First-principles data

hybrid DFT (HSE06) run on tantala (Cmmm, no. 65), point defect Li_i×, 28-atom supercell finished: computed largest Eg near the Fermi energy = 3.550 eV, computed energy gap between occupied and unoccupied states = 0.000 eV [experiment: undoped Ta2O5 (phase not stated): band gap 3.9 eV]
DFT (r2SCAN) run on (100) AgTaZr surface (P4/nmm, no. 129), 5.1 Å thick finished: specific surface energy = 1.94 J/m²
DFT (r2SCAN) run on Y3RuO7 (C2221), Rh substituting for Ru, 1 in 4 (remark: not the ground state) finished: maximum atom-resolved spin moment = 1.765 μB
hybrid DFT (HSE06) run on OsFeSrO6 (P312, no. 149) (remark: doubtful) finished: maximum atom-resolved spin moment = 2.316 μB